KBaAg2Te4 (space group I4mm), (107) surface / r2SCAN+rVV10 / surface energy 0.45 J/m2
AgAlSeS (010) (space group Cc) / r2SCAN+rVV10 / surface energy 0.60 J/m2
CaHgSn2P4 (space group I-4), (101) surface / r2SCAN+rVV10 / surface energy 0.65 J/m2
Ca2AsCl (10-14) (space group R-3m) / r2SCAN+rVV10 / surface energy 0.55 J/m2
NaAlP2S6 (100) (space group Fdd2) / DFT-r2SCAN (remark: perhaps lowered by a distortion) / surface energy 0.23 J/m2
cesium nickel fluoride Cs6Ni5F16 (space group Cmce), (010) facet / DFT-r2SCAN / surface energy 0.24 J/m2
Ta-Zn compound Ta6Zn7 (space group R-3m), (01-12) facet / DFT-r2SCAN / surface energy 2.39 J/m2
hafnium cobalt silicide HfCo2Si2 (space group I4/mmm), (001) facet, spin-paired calculation / DFT-r2SCAN / surface energy 2.18 J/m2
CuS2Br6 (02-1) (space group P-1) / r2SCAN+rVV10 / surface energy 0.18 J/m2
Li4Nb2O5 (space group Cmmm), (110) surface / DFT-r2SCAN / surface energy 0.63 J/m2
scandium vanadium oxide Sc2V3O8 (space group C2/m), (100) facet / DFT-r2SCAN / surface energy 1.02 J/m2
La-Co-Hg compound La6CoHg2 (space group Amm2), (011) facet, spin-paired calculation / DFT-r2SCAN (remark: perhaps lowered by a distortion) / surface energy 0.81 J/m2
tetragonal samarium vanadate (100) (space group I4_1/amd) / DFT-r2SCAN / surface energy 0.62 J/m2
Ca4TeSe3 (11-20) (space group R3m) / DFT-r2SCAN / surface energy 0.45 J/m2
TaNbO4 (space group P21), (011) surface / DFT-r2SCAN (remark: may be polar) / surface energy 1.26 J/m2
Ba-Bi compound Ba3Bi5 (space group Fdd2), (010) facet / r2SCAN+rVV10 / surface energy 0.52 J/m2
Ti2GeH (111) (space group I4/mcm) / DFT-r2SCAN / surface energy 1.99 J/m2
GeSb3Se6 (11-20) (space group R3) / r2SCAN+rVV10 / surface energy 0.29 J/m2
CaCu4In (space group F-43m), (111) surface / DFT-PBEsol / surface energy 1.23 J/m2
LuCuAsO (space group P4/nmm), (102) surface / DFT-r2SCAN / surface energy 0.85 J/m2
Sc-Ti-Al compound ScTi2Al5 (space group I4/mmm), (116) facet / DFT-r2SCAN / surface energy 1.68 J/m2
In4SbTe3 (310) (space group Pm-3m) / r2SCAN+rVV10 / surface energy 0.50 J/m2
pyrochlore holmium stannate (331) / DFT-r2SCAN (remark: may be polar) / surface energy 1.57 J/m2
calcium rhodium boride Ca3Rh7B2 (space group R-3m), (10-11) facet / DFT-r2SCAN / surface energy 1.64 J/m2